Simulation summary

r2SCAN run on LiYMg2 (Fm-3m) finished: magnetic moment = 0.00 μB/atom
r2SCAN run on Pt₄Sb₂Te₂Cl (P2/m, monoclinic) finished: magnetic moment = 0.00 μB/atom